Simulation summary

Pd4CoNi (space group P4/nmm) by OFR2 => net magnetic moment μ 0.70 μB per atom
CoNiPt2 (space group Pmmm), (3,3) superlattice by r2SCAN => net magnetic moment μ 0.91 μB per atom